Computed values

## K_Pd in a-Pd₈₀Si₂₀, mean across local environments, one per site
PBEsol on r2SCAN geometries results
remark: not checked against measurements; a learned potential made the glass
E_f of the substitutional defect relative to bulk K and bulk Pd: 2.36 eV

## tantalum nitride (Ta₂N) in P3̄1m, No. 162, P bound to the N vacancy, the lowest of the inequivalent N sites, P coordinated by 6 Ta, vacancy formation included, P supplied by PH₃ releasing H₂, removed N to the pure element
RPBE on rescaled r2SCAN geometries results
remark: not checked against measurements
solution energy E_sol excluding zero-point energy: 2.88 eV
zero-point-corrected dissolution energy (zero-point term from r²SCAN): 2.74 eV

## As vacancy near the interface of Al₂O₃ on As-terminated GaAs(001), 6.5 Å into the GaAs from interface 1, the upper As-terminated (001) face of GaAs against Al2O3, at a site bonded to 4 Ga
r2SCAN results
remark: one site in one model; a metastable level in HSE06; the same calculation in HSE06 missed its lab check
+1/0 CTL relative to the GaAs VBM: 0.48 eV

## HfO₂-on-SiO₂ double layer on Si(110), Si dangling bond (backed by three Si, a centre of the Pb family) with added H near the interface, d = 0.9 Å into Si, interface 1: upper Si(110)/SiO₂
HISS results
remark: one site in one model; shallow levels aren't counted; a lower structure may be missing
Fermi-level-independent charge state within the band gap of Si: 0.00 e